Si, Bi–vacancy pair, charge +1, spin 1, about Cs symmetry, nucleus: Bi with 3 Si at 2.74 to 2.77 Å, part of the defect, 3.31 Å from the atom with the most spin; HSE06 (remark: the ground state is unsure; the isotropic part lacks core polarization); ²⁰⁹Bi hyperfine coupling, principal component smallest in absolute value 3076 MHz; intermediate-magnitude principal value of the ²⁰⁹Bi hyperfine tensor 3098 MHz; ²⁰⁹Bi Azz (principal hyperfine value of largest magnitude) 3169 MHz